First-principles data

compound & case & method & remark & ¹¹⁵In quadrupole coupling C_Q (eQV_zz/h) [MHz] \\
\hline
amorphous InGaZnO4 of low density (4.75 g/cm³) & In atom (bonded to 6 O at 2.09 to 2.41 Å), defect-free, quenched sample 6 & r2SCAN with semicore states & such values missed their lab check, which had only other elements; a learned potential made the glass & 248 \\